Computed values

formula, symmetry, method, result
Y2Ti2O7, P21, r²SCAN, P_s 22.3 μC/cm2; upper-bound estimate of the polarization reversal barrier E_b 37.1 meV atom⁻¹; upper bound on the polar well depth 28.3 meV atom⁻¹; ideal polarisation reversal field (upper limit) 76.1 MV/cm; energy of the nonpolar reference structure relative to the polar phase 28.3 meV atom⁻¹
B2 ScCu, Pm-3m, r²SCAN, average second-order on-site IFC of Sc atoms 100 N/m; average second-order on-site IFC of Cu atoms 46 N/m